Simulation summary

Formula  Space group  System  Method  Remark  Result
NaHTeO4  #14  -  MACE-MPA-0+D3(BJ) (machine-learned potential)  without LO-TO splitting  highest phonon wavenumber at q = 0 (without LO–TO splitting) 2595 cm^-1
beta-Zr2N2S  -  -1.5% uniaxial strain parallel to [1-100]  LDA  -  average strain perpendicular to the loading direction 0.523 %
ordered In0.5Sc0.5N  #8  fixed InGaN2 cell  PET-OMat-S (machine-learned potential)  -  min. optical phonon freq. at Γ (imag. as negative) 77.67 cm^-1
Al3Ga2P2As3  #160  +3% uniaxial strain parallel to [1-100]  MACE-MPA-0+D3(BJ) (machine-learned potential)  -  mean atomic volume 22 Å³/atom
yttrium indium nitride YInN2  #164  -  PET-OMat-S (machine-learned potential)  -  mean atomic volume 14 Å³/atom
H2MnFeO4  #26  under 2 GPa  WC  -  density of states within about 0.4 eV of the Fermi energy 0.302 states/eV per atom; DOS spin polarization near EF -96.01 %; largest on-site spin moment 3.689 μ_B
PtIrCoRuSi8  #25  +2.4% equibiaxial strain in (001)  GGA-PBE  -  density of states within about 0.4 eV of the Fermi energy 0.334 states/eV per atom
calcium zirconium vanadium oxide Ca2ZrVO6  #123  -  GGA-PBEsol  -  mass density 4.293 g/cc; mean nearest-neighbor separation 2.073 angstrom; a 3.967 angstrom; unit-cell parameter c 7.825 angstrom; ⟨d⟩ from the Zr site to its 6 NNs 2.015 angstrom
cesium sodium aluminum chloride Cs2NaAlCl6  #225  -  HSE06@PBE  -  computed energy gap 5.6 eV
iridium platinum palladium silicide IrPt2PdSi4  #6  -  PET-OMAD-S (machine-learned potential)  -  enthalpy of formation -0.7 eV/atom
intermetallic PtCuAl3  #164  -  GGA-PBE  -  enthalpy of formation -0.6 eV/atom
intermetallic ScMnNi4In2  #166  -1.5% equibiaxial strain in (0001)  GGA-PBE  -  strain perpendicular to the (0001) plane 1.069 %
ordered W0.5Mo0.5Se2  -  sheet, uniaxial strain of +1.6% parallel to the shortest primitive vector  HSE06@PBE  -  IP 5.4 eV
RbGaF4  I-4m2  -  LDA  without LO-TO splitting  highest phonon wavenumber at q = 0 (without LO–TO splitting) 624 cm^-1
WVS3Se  P3m1  +3% uniaxial strain along [11-20], other dimensions held  HSE03  -  total magnetic moment per atom 0.2 μ_B/atom
AlTaTe4  P-6m2  -  PBE+D3(BJ)  -  enthalpy of formation -0.2 eV/atom
intermetallic GdYPt2Sn2  #160  -  GGA-PBEsol  -  mean atomic volume 24 Å³/atom
intermetallic ZrNb5  #10  -  MACE-MPA-0 (machine-learned potential)  -  bulk elastic modulus 145 GPa
PbSi5C5Sn  #143  -  LDA  -  computed energy gap 1.1 eV
TaSiCSn  P3m1  -  rev-vdW-DF2  -  mean atomic volume 17 Å³/atom
SrBaPI  #160  -  PET-OMAD-S (machine-learned potential)  without LO-TO splitting  highest phonon wavenumber at q = 0 (without LO–TO splitting) 211 cm^-1
tantalum disilicide (TaSi2)  #225  -  LDA  doubtful: it includes the strain energy of another functional's geometry  energy relative to the Fddd phase 924.8 meV per atom
barium titanium tin oxide Ba2TiSnO6  #123  under 4 GPa  LDA  -  computed minimum direct band gap 2.970 eV
ordered ReS1.5Se0.5  -  sheet  GGA-PBEsol  -  density of states within about 0.2 eV of the Fermi energy 0.251 states/eV per atom; mean in-plane stiffness (2D Young's modulus) 113.8 N/m